Calculated properties

crystal & symmetry & theory & calculated bandgap [eV] & observed \\
\hline
triclinic potassium vanadium selenide KV$_{6}$Se$_{8}$ & #1 & r²SCAN+rVV10 & 0.48 & - \\
6H-SiC & - & DFT-HSE06 & 2.91 & band gap = 3.03 eV (6H, 0 K, indirect) \\
YFeGeH & P4/nmm & DFT-r2SCAN & 0.00 & - \\
antifluorite Li$_{2}$S & - & DFT-HSE06 & 4.34 & - \\
tetragonal MgIr$_{2}$Zn$_{5}$ intermetallic & #123 & DFT-HSE06 & 0.00 & - \\
MgSi5 & P21/m & DFT-r2SCAN & 0.00 & - \\
TlCuFe2Se2S2 & C2/m & DFT-HSE06 & 1.52 & - \\
BaSrYTaO6 & Pc & DD-RSH-CAM with spin-orbit coupling & 6.59 & - \\